Relaxed structures from a DFT study of As on O's site at the threading mixed (a+c) dislocation in ZnO (P63mc)

They can include metastable forms and reference structures, such as a clean host or a free molecule. Learned potentials proposed many of the starting structures, and made any amorphous part.

The defect in the dipole's cell (AsO335Zn336, charge -1), relaxed in r2SCAN:
672
Lattice="19.4025 -19.5811 2.2742 19.1206 19.5811 -3.3933 0 0 10.4225" pbc="T T T"
O 21.894 9.303 -1.964
O 17.103 12.097 -2.024
O 23.551 12.138 -1.989
O 15.604 14.981 -1.97
O 20.347 12.104 -1.935
O 18.897 14.91 -1.829
O 22.134 14.931 -1.819
Zn 28.32 7.578 -1.726
Zn 13.814 10.269 -1.673
Zn 26.711 10.288 -1.6
O 17.674 17.707 -1.605
O 20.881 17.712 -1.604
Zn 15.463 13.053 -1.477
Zn 25.126 7.519 -1.415
Zn 17.018 10.201 -1.438
Zn 23.5 10.275 -1.384
Zn 25.173 13.075 -1.399
Zn 26.784 4.806 -1.334
Zn 18.686 7.413 -1.32
Zn 21.938 7.462 -1.282
Zn 20.271 10.227 -1.334
Zn 18.711 13.009 -1.307
Zn 21.952 13.045 -1.284
Zn 17.255 15.807 -1.184
Zn 28.757 2.189 -1.052
Zn 20.5 4.665 -1.111
Zn 23.7 4.693 -1.143
Zn 20.514 15.822 -1.127
Zn 35.911 0.873 -0.97
Zn 25.705 1.932 -0.908
Zn 19.285 18.615 -0.887
Zn 32.93 1.096 -0.789
Zn 19.351 1.902 -0.832
Zn 22.54 1.901 -0.839
Zn 30.874 -0.946 -0.597
O 32.952 4.813 -0.593
Zn 24.527 -0.893 -0.526
Zn 27.708 -0.814 -0.539
O 8.459 1.941 -0.52
O 11.654 1.885 -0.541
Zn 34.605 3.752 -0.415
O 7.221 4.705 -0.291
Zn 26.572 -3.661 -0.176
Zn 13.013 0.561 -0.229
O 31.694 -4.421 -0.136
O 10.55 4.621 -0.134
O 9.025 7.471 -0.091
Zn 29.846 -3.668 0.048
Zn 3.678 0.912 0.033
Zn 6.859 0.931 0.012
Zn 10.033 0.877 -0.005
O 10.691 10.307 0.046
Zn 28.369 -6.466 0.147
O 29.819 4.9 0.126
Zn 17.038 -3.738 0.151
Zn 5.589 3.735 0.245
O 12.304 7.376 0.157
O 28.264 7.575 0.236
Zn 8.835 3.715 0.302
Zn 31.479 3.876 0.309
O 13.956 4.397 0.341
O 13.867 10.293 0.322
Zn 7.361 6.54 0.431
O 26.652 10.317 0.368
Zn 31.621 -6.36 0.46
Zn 12.126 3.573 0.505
O 15.47 7.352 0.472
O 17.056 10.221 0.55
O 15.509 13.096 0.512
O 26.838 4.716 0.624
Zn 10.593 6.465 0.595
O 25.115 7.496 0.552
O 20.278 10.242 0.645
O 23.478 10.29 0.589
O 25.116 13.126 0.574
Zn 15.586 -6.551 0.698
O 12.367 -4.695 0.657
O 33.854 -1.772 0.692
Zn 29.956 6.727 0.727
O 18.716 7.399 0.666
O 21.946 7.447 0.694
O 18.722 13.053 0.676
O 21.93 13.085 0.693
O 10.749 -7.45 0.816
O 17.244 4.541 0.766
O 23.73 4.651 0.829
Zn 12.23 9.269 0.783
Zn 28.329 9.429 0.844
O 17.271 15.882 0.806
Zn 33.337 -3.698 0.892
O 28.943 1.966 0.929
O 20.526 4.62 0.873
Zn 13.824 6.318 0.926
O 20.494 15.884 0.856
Zn 14.019 -9.317 0.966
O 35.831 0.966 1.013
Zn 13.801 12.181 0.951
Zn 14.063 -3.864 1.062
O 32.703 1.178 1.137
O 22.578 1.846 1.143
O 25.774 1.857 1.067
Zn 26.776 6.616 1.097
Zn 15.399 9.254 1.06
Zn 25.118 9.363 1.139
O 19.244 18.688 1.092
O 7.586 -7.44 1.192
Zn 12.434 -6.559 1.235
O 9.297 -4.672 1.218
O 16.165 1.707 1.172
O 19.374 1.826 1.154
Zn 28.502 3.875 1.201
Zn 17.072 6.464 1.244
Zn 18.654 9.289 1.242
Zn 17.073 12.088 1.197
Zn 15.585 14.92 1.238
O 30.657 -0.612 1.251
Zn 15.577 3.617 1.347
Zn 23.576 6.545 1.327
Zn 21.904 9.327 1.273
Zn 20.333 12.1 1.298
Zn 23.56 12.137 1.252
Zn 10.814 -9.299 1.42
O 27.716 -0.927 1.429
Zn 35.524 -0.945 1.422
Zn 20.342 6.522 1.369
Zn 18.879 14.88 1.397
Zn 22.119 14.908 1.415
O 6.196 -4.624 1.473
O 11.321 -1.941 1.517
O 14.91 -1.408 1.538
O 21.346 -0.965 1.487
O 24.552 -0.957 1.455
Zn 18.892 3.722 1.546
Zn 25.35 3.746 1.479
O 34.542 3.856 1.542
O 18.122 -1.026 1.552
Zn 22.148 3.735 1.576
Zn 17.659 17.654 1.622
Zn 20.856 17.675 1.625
Zn 9.247 -6.555 1.715
O 8.161 -1.818 1.658
Zn 32.549 -0.732 1.704
O 12.971 0.586 1.728
Zn 30.732 1.52 1.744
Zn 10.95 -3.831 1.773
O 23.357 -3.752 1.777
O 26.623 -3.745 1.815
O 4.963 -1.831 1.752
Zn 27.431 1.002 1.764
O 20.14 -3.76 1.86
Zn 17.823 0.901 1.918
Zn 20.99 0.941 1.888
Zn 24.196 0.948 1.851
Zn 34.339 1.947 1.854
O 20.145 -14.885 2.047
O 23.359 -14.881 1.961
O 21.904 -6.547 2.034
O 25.146 -6.537 2.001
O 29.946 -3.668 2.038
O 3.687 0.96 2.014
O 6.883 0.985 1.991
O 10.05 0.955 1.967
O 21.895 -12.113 2.121
O 25.142 -12.099 2.082
O 23.565 -9.326 2.101
O 26.827 -9.309 2.136
O 28.416 -6.49 2.133
O 16.975 -3.881 2.112
Zn 7.818 -3.705 2.094
Zn 14.855 0.62 2.093
O 20.338 -9.342 2.22
O 18.697 -6.59 2.236
Zn 4.621 -3.716 2.232
Zn 22.962 -1.854 2.202
Zn 26.157 -1.844 2.198
Zn 29.348 -1.765 2.161
O 31.383 3.611 2.215
O 5.609 3.783 2.23
O 16.989 -14.829 2.263
O 18.686 -12.092 2.306
Zn 19.766 -1.86 2.268
Zn 13.034 -1.437 2.339
Zn 9.819 -0.967 2.346
O 8.874 3.781 2.292
Zn 19.913 -18.707 2.355
Zn 16.584 -1.972 2.37
Zn 6.582 -0.916 2.431
O 7.379 6.578 2.414
O 17.117 -9.324 2.503
O 31.678 -6.343 2.462
Zn 21.771 -4.646 2.525
Zn 24.987 -4.632 2.49
Zn 3.364 -0.935 2.481
O 12.207 3.672 2.509
Zn 21.773 -15.875 2.553
O 15.482 -12.061 2.645
Zn 28.264 -4.574 2.619
Zn 33.025 4.617 2.562
O 10.633 6.5 2.582
Zn 18.593 -15.893 2.685
Zn 23.531 -13.055 2.683
Zn 25.196 -10.238 2.733
Zn 23.538 -7.443 2.676
Zn 26.772 -7.417 2.71
O 15.499 -6.537 2.663
Zn 18.638 -4.691 2.713
Zn 11.733 1.742 2.678
Zn 2.097 1.857 2.747
Zn 5.291 1.887 2.709
Zn 8.495 1.877 2.714
O 29.882 6.517 2.681
Zn 20.32 -13.073 2.789
Zn 21.98 -10.265 2.781
Zn 28.436 -10.234 2.828
Zn 20.353 -7.471 2.803
O 12.272 9.272 2.779
O 28.267 9.328 2.807
O 13.931 -9.284 2.931
Zn 30.028 -7.372 2.906
O 13.86 -3.657 2.926
O 33.412 -3.594 2.895
Zn 7.237 4.677 2.936
O 13.879 6.315 2.929
Zn 17.141 -13.037 3.044
Zn 18.78 -10.254 2.98
O 13.857 12.179 2.952
O 12.313 -12.011 3.143
Zn 17.17 -7.463 3.105
Zn 31.594 -4.435 3.053
Zn 10.534 4.579 3.078
O 26.705 6.535 3.063
Zn 9.003 7.466 3.128
O 15.443 9.236 3.055
O 25.083 9.323 3.107
O 12.338 -6.49 3.204
Zn 15.513 -4.652 3.209
O 28.405 3.74 3.162
O 17.112 6.423 3.233
O 18.679 9.27 3.226
O 21.899 9.301 3.248
O 17.108 12.094 3.188
O 23.555 12.131 3.223
O 15.621 14.972 3.243
Zn 15.598 -10.235 3.34
Zn 30.145 4.672 3.332
O 20.344 6.476 3.349
O 23.543 6.486 3.301
Zn 10.651 10.309 3.261
O 20.349 12.104 3.278
O 10.731 -9.254 3.388
O 35.474 -0.866 3.401
O 15.645 3.536 3.353
Zn 12.242 7.366 3.366
O 18.898 14.918 3.384
O 22.135 14.93 3.393
Zn 13.987 -12.961 3.524
O 18.907 3.654 3.535
O 25.299 3.662 3.451
Zn 13.843 4.398 3.523
Zn 28.369 7.491 3.469
Zn 13.816 10.27 3.537
Zn 14.013 -7.442 3.575
O 32.471 -0.645 3.645
O 22.127 3.665 3.557
Zn 26.732 10.257 3.611
O 17.664 17.732 3.61
O 20.877 17.719 3.608
O 9.162 -6.489 3.683
O 10.807 -3.699 3.736
O 27.323 0.894 3.748
O 30.565 1.245 3.704
Zn 15.411 7.344 3.685
Zn 15.468 13.045 3.735
Zn 12.415 -10.172 3.792
O 24.128 0.864 3.832
O 34.249 2.081 3.813
Zn 26.893 4.754 3.844
Zn 25.157 7.492 3.794
Zn 17.022 10.198 3.774
Zn 23.513 10.265 3.825
Zn 25.181 13.064 3.812
Zn 12.52 -4.657 3.904
Zn 33.883 -1.918 3.915
O 17.781 0.827 3.894
O 20.944 0.862 3.867
Zn 18.692 7.411 3.892
Zn 21.95 7.457 3.929
Zn 20.276 10.226 3.876
Zn 18.714 13.014 3.902
Zn 21.958 13.042 3.927
Zn 17.208 4.597 3.975
Zn 17.259 15.823 4.025
Zn 10.845 -7.421 4.065
O 7.73 -3.627 4.066
O 14.776 0.566 4.051
Zn 32.528 1.291 4.146
Zn 28.86 2.074 4.105
Zn 20.512 4.663 4.101
Zn 23.737 4.685 4.065
Zn 20.518 15.825 4.083
O 4.569 -3.651 4.209
O 19.715 -1.937 4.246
O 22.915 -1.925 4.182
O 26.117 -1.923 4.179
O 29.277 -1.908 4.164
O 19.893 -18.647 4.337
O 16.586 -2.103 4.346
O 12.952 -1.315 4.3
O 9.729 -0.877 4.332
Zn 35.755 0.893 4.263
Zn 25.728 1.919 4.294
Zn 19.287 18.623 4.328
Zn 7.627 -7.435 4.444
O 6.51 -0.841 4.411
Zn 30.668 -0.633 4.375
Zn 16.149 1.849 4.382
Zn 19.351 1.901 4.38
Zn 22.543 1.901 4.37
O 21.775 -15.829 4.534
Zn 9.328 -4.705 4.468
O 21.709 -4.693 4.5
O 24.956 -4.673 4.474
O 3.311 -0.867 4.46
O 32.853 4.748 4.542
O 28.275 -4.62 4.614
O 18.573 -15.837 4.663
O 23.529 -13.02 4.661
O 25.195 -10.221 4.713
O 23.509 -7.454 4.653
O 26.781 -7.425 4.696
O 18.537 -4.757 4.679
Zn 6.191 -4.647 4.716
Zn 21.322 -0.893 4.716
Zn 24.516 -0.889 4.685
Zn 27.678 -0.836 4.663
O 2.028 1.914 4.723
O 5.238 1.942 4.687
O 8.453 1.943 4.693
O 11.654 1.885 4.671
O 20.296 -13.036 4.764
O 21.95 -10.249 4.754
O 28.463 -10.219 4.817
O 20.287 -7.486 4.771
Zn 11.243 -2.068 4.762
Zn 14.884 -1.312 4.775
Zn 18.106 -0.914 4.775
Zn 34.557 3.787 4.775
O 18.722 -10.248 4.949
O 30.079 -7.375 4.907
Zn 8.124 -1.87 4.891
O 7.215 4.705 4.921
O 17.092 -13.002 5.012
Zn 23.333 -3.688 5.003
Zn 26.572 -3.677 5.033
Zn 4.934 -1.866 4.984
Zn 13.015 0.564 4.985
Zn 18.332 -17.738 5.119
O 17.07 -7.508 5.072
O 31.693 -4.426 5.08
Zn 20.138 -3.68 5.094
O 10.548 4.621 5.077
O 9.023 7.47 5.12
Zn 23.396 -14.911 5.197
Zn 25.129 -6.49 5.232
O 15.35 -4.769 5.165
Zn 29.859 -3.6 5.229
Zn 3.655 0.918 5.245
Zn 6.851 0.935 5.223
Zn 10.03 0.88 5.207
Zn 20.203 -14.927 5.289
Zn 25.151 -12.1 5.314
O 15.506 -10.273 5.306
Zn 23.575 -9.3 5.337
Zn 21.911 -6.494 5.271
O 30.029 4.673 5.326
O 10.69 10.305 5.258
Zn 21.933 -12.118 5.361
Zn 26.811 -9.29 5.363
Zn 28.375 -6.461 5.356
Zn 17.033 -3.745 5.363
O 12.304 7.375 5.368
O 28.293 7.511 5.431
Zn 17.079 -14.89 5.516
O 13.89 -13.052 5.481
Zn 18.754 -12.111 5.548
Zn 20.375 -9.319 5.463
O 13.898 -7.509 5.538
Zn 18.732 -6.538 5.481
Zn 5.582 3.737 5.457
Zn 8.831 3.716 5.514
O 13.866 10.292 5.532
O 13.955 4.397 5.553
Zn 7.358 6.54 5.643
O 26.67 10.292 5.577
Zn 17.18 -9.342 5.749
Zn 31.615 -6.361 5.668
Zn 12.124 3.573 5.717
Zn 31.663 3.69 5.708
O 15.47 7.352 5.684
O 15.504 13.099 5.725
O 12.318 -10.258 5.756
O 26.873 4.718 5.807
Zn 10.592 6.465 5.806
Zn 29.971 6.578 5.82
O 25.126 7.491 5.762
O 17.055 10.222 5.761
O 23.483 10.287 5.798
O 25.124 13.115 5.784
Zn 15.575 -12.135 5.907
Zn 15.583 -6.574 5.915
O 12.35 -4.723 5.864
O 33.886 -1.779 5.917
O 18.718 7.399 5.877
O 21.949 7.447 5.905
O 20.28 10.24 5.856
O 18.721 13.049 5.885
O 21.932 13.082 5.904
O 10.746 -7.484 6.028
O 32.362 1.849 6.032
O 17.247 4.542 5.976
O 23.746 4.651 6.039
Zn 12.23 9.268 5.995
Zn 28.343 9.371 6.035
O 17.267 15.874 6.014
Zn 33.348 -3.736 6.068
O 28.887 1.943 6.084
O 20.531 4.621 6.084
Zn 13.824 6.319 6.137
O 20.494 15.879 6.066
Zn 14.009 -9.348 6.172
Zn 13.799 12.177 6.162
Zn 14.054 -3.916 6.266
O 35.683 1.024 6.252
O 25.755 1.865 6.278
Zn 26.784 6.606 6.309
Zn 15.399 9.254 6.271
Zn 25.124 9.359 6.345
O 19.252 18.682 6.306
Zn 12.44 -12.093 6.401
O 7.592 -7.464 6.408
O 9.296 -4.685 6.43
O 30.686 -0.697 6.386
O 16.164 1.711 6.382
O 19.371 1.827 6.365
O 22.569 1.848 6.352
Zn 28.524 3.851 6.356
Zn 17.07 12.089 6.408
Zn 12.427 -6.584 6.45
Zn 17.073 6.465 6.455
Zn 23.58 6.545 6.532
Zn 18.655 9.29 6.453
Zn 21.907 9.326 6.482
Zn 20.334 12.098 6.507
Zn 23.563 12.133 6.461
Zn 15.572 14.922 6.45
Zn 10.824 -9.334 6.637
O 27.725 -0.91 6.647
Zn 35.529 -0.911 6.645
Zn 15.578 3.619 6.557
Zn 20.344 6.522 6.579
Zn 18.879 14.873 6.606
Zn 22.12 14.903 6.626
O 6.198 -4.632 6.686
O 11.323 -1.95 6.73
O 21.347 -0.964 6.699
O 24.556 -0.951 6.667
Zn 30.557 1.207 6.735
Zn 25.379 3.761 6.681
O 14.919 -1.389 6.755
O 18.125 -1.025 6.763
Zn 18.896 3.723 6.756
Zn 22.158 3.739 6.783
O 34.445 3.932 6.759
Zn 17.677 17.633 6.835
Zn 20.865 17.666 6.838
Zn 9.251 -6.57 6.926
O 8.162 -1.822 6.87
Zn 32.471 -1.01 6.879
O 12.967 0.583 6.941
Zn 10.95 -3.841 6.987
O 23.358 -3.751 6.988
O 26.625 -3.74 7.027
O 4.963 -1.831 6.964
Zn 27.383 1.01 6.978
Zn 34.127 2.002 7.006
O 18.233 -17.674 7.095
O 20.139 -3.761 7.072
Zn 17.819 0.902 7.128
Zn 20.985 0.943 7.1
Zn 24.182 0.954 7.061
O 23.348 -14.882 7.174
O 21.903 -6.547 7.246
O 25.146 -6.536 7.213
O 29.949 -3.664 7.238
O 3.668 0.964 7.225
O 6.875 0.985 7.202
O 10.046 0.952 7.178
O 20.125 -14.89 7.262
O 21.889 -12.116 7.333
O 25.138 -12.101 7.294
O 23.562 -9.327 7.313
O 26.825 -9.311 7.348
O 28.417 -6.494 7.344
O 16.971 -3.881 7.324
Zn 7.821 -3.711 7.305
Zn 14.852 0.626 7.306
O 20.334 -9.343 7.432
O 18.692 -6.593 7.447
Zn 4.625 -3.719 7.443
Zn 22.964 -1.853 7.412
Zn 26.157 -1.843 7.405
Zn 29.326 -1.784 7.376
O 5.6 3.783 7.441
O 16.966 -14.828 7.483
O 18.678 -12.093 7.516
Zn 19.768 -1.86 7.479
Zn 13.044 -1.453 7.546
O 8.87 3.78 7.503
Zn 19.855 -18.697 7.568
Zn 16.587 -1.971 7.578
Zn 9.822 -0.971 7.556
Zn 6.584 -0.917 7.642
O 7.377 6.577 7.625
O 17.107 -9.33 7.716
O 31.676 -6.347 7.672
Zn 21.771 -4.645 7.735
Zn 24.988 -4.63 7.7
Zn 3.365 -0.934 7.693
O 12.204 3.671 7.72
O 31.283 3.879 7.735
Zn 21.759 -15.874 7.767
Zn 28.269 -4.579 7.813
O 10.631 6.499 7.794
O 29.827 6.676 7.791
Zn 18.57 -15.898 7.895
Zn 23.527 -13.056 7.895
O 15.467 -12.082 7.872
Zn 25.194 -10.239 7.944
Zn 23.536 -7.444 7.887
Zn 26.771 -7.419 7.92
O 15.492 -6.537 7.878
Zn 18.635 -4.693 7.922
Zn 11.73 1.741 7.889
Zn 2.067 1.858 7.95
Zn 5.279 1.886 7.917
Zn 8.49 1.876 7.924
Zn 33.082 4.786 7.894
Zn 20.313 -13.075 8.001
Zn 21.976 -10.266 7.992
Zn 28.434 -10.235 8.04
Zn 20.35 -7.471 8.013
O 12.271 9.272 7.99
O 28.251 9.387 8.003
O 13.916 -9.294 8.136
Zn 30.027 -7.376 8.119
O 13.852 -3.658 8.12
O 33.396 -3.577 8.083
Zn 7.231 4.676 8.146
O 13.877 6.315 8.14
Zn 18.774 -10.255 8.192
O 13.857 12.178 8.162
Zn 17.14 -13.036 8.266
Zn 17.164 -7.467 8.316
Zn 31.586 -4.443 8.258
O 28.256 3.814 8.311
Zn 10.531 4.579 8.289
O 26.686 6.578 8.28
Zn 9.001 7.466 8.339
O 15.441 9.236 8.266
O 25.072 9.342 8.315
O 12.315 -12.03 8.357
O 12.334 -6.494 8.417
Zn 15.509 -4.649 8.423
O 17.108 6.424 8.444
O 18.675 9.272 8.436
Zn 15.582 -10.247 8.544
O 23.53 6.492 8.508
Zn 10.65 10.311 8.472
O 10.732 -9.269 8.6
O 35.485 -0.877 8.621
O 15.642 3.537 8.563
Zn 29.797 4.967 8.617
O 20.337 6.477 8.559
Zn 12.239 7.366 8.577
Zn 13.964 -13.037 8.687
O 18.899 3.652 8.745
O 25.25 3.661 8.657
Zn 13.84 4.397 8.734
Zn 14.007 -7.454 8.784
O 32.443 -0.66 8.798
As 31.07 2.337 8.807
O 22.107 3.659 8.764
O 9.161 -6.497 8.892
O 10.807 -3.705 8.948
Zn 15.408 7.344 8.897
Zn 12.41 -10.199 9.01
O 24.127 0.86 9.043
O 27.341 0.932 8.972
O 34.435 2.068 8.969
Zn 12.523 -4.662 9.118
Zn 33.92 -1.944 9.143
O 17.78 0.828 9.105
O 20.943 0.86 9.079
Zn 17.203 4.598 9.187
Zn 10.841 -7.436 9.274
O 7.731 -3.632 9.276
O 14.774 0.572 9.265
O 4.572 -3.659 9.42
O 22.923 -1.924 9.392
O 26.145 -1.901 9.386
O 29.311 -1.879 9.366
O 19.841 -18.631 9.55
O 19.719 -1.935 9.457
O 12.956 -1.319 9.509
O 9.731 -0.88 9.542
Zn 7.634 -7.456 9.649
O 16.59 -2.097 9.554
O 6.514 -0.845 9.622
Zn 16.15 1.851 9.593
O 21.757 -15.827 9.745
Zn 9.328 -4.714 9.678
O 21.711 -4.692 9.71
O 24.961 -4.664 9.684
O 3.317 -0.873 9.672
O 28.268 -4.621 9.813
O 18.535 -15.826 9.87
O 23.525 -13.022 9.872
O 25.194 -10.223 9.924
O 23.511 -7.452 9.864
O 26.778 -7.426 9.906
O 18.54 -4.752 9.889
Zn 6.195 -4.657 9.925
Zn 21.328 -0.894 9.926
O 2.066 1.915 9.925
O 5.253 1.941 9.895
O 20.288 -13.037 9.974
O 21.95 -10.25 9.965
O 28.462 -10.218 10.029
O 20.289 -7.485 9.982
Zn 11.246 -2.072 9.971
Zn 14.889 -1.305 9.98
Zn 18.11 -0.911 9.985
O 30.078 -7.37 10.12
Zn 8.128 -1.875 10.101
O 17.082 -12.994 10.231
O 18.722 -10.246 10.16
Zn 23.333 -3.688 10.216
Zn 4.939 -1.874 10.195
Zn 18.255 -17.729 10.306
O 17.073 -7.493 10.283
Zn 20.141 -3.678 10.305
Zn 23.384 -14.914 10.407
Zn 25.129 -6.484 10.443
O 15.346 -4.745 10.378
Zn 20.178 -14.93 10.499
Zn 25.147 -12.102 10.525
O 15.509 -10.239 10.51
Zn 23.574 -9.299 10.547
Zn 21.912 -6.493 10.482
Zn 21.927 -12.12 10.571
Zn 26.809 -9.29 10.575
Zn 17.039 -14.891 10.722
O 13.866 -12.974 10.662
Zn 20.376 -9.318 10.673
O 13.903 -7.485 10.746
Zn 18.738 -6.531 10.692
Zn 18.749 -12.109 10.763
O 12.322 -10.203 10.973
Zn 17.188 -9.326 10.958
Zn 15.573 -12.094 11.101
Zn 12.412 -12.036 11.602
O 18.33 -17.661 12.276
